Simulation summary

formula	case	method	remark	core-level P 2p binding-energy shift (relative to the perfect crystal) [eV]
zinc-blende InP	Cd–O complex (CdIn–OP), charge 0, atom: P with 3 In at 2.53 to 2.56 Å and 1 Cd at 2.54 Å, 2.5 Å from the defect	PBEsol ΔSCF on r2SCAN geometries	such values missed their lab check, which had only other elements; HSE06 may give another structure; one k-point can split like atoms by about 0.3 eV	-0.19